According to PBEsol on HSE06 geometries, Al on La's site next to F on O's site in hexagonal La2O3 [P-3m1] (charge 0, spin 1/2, on the O site with 6 La at a mean 2.73 Å, about C1 symmetry, nucleus: La with 6 O at 2.34 to 2.94 Å and 1 F at 2.72 Å, with the most spin) (remark: the cell is far too small for this state; the isotropic part lacks core polarization) has an isotropic ¹³⁹La hyperfine coupling a of 56.6 MHz and an axial ¹³⁹La hyperfine coupling b (A∥ = a + 2b) of 9.58 MHz.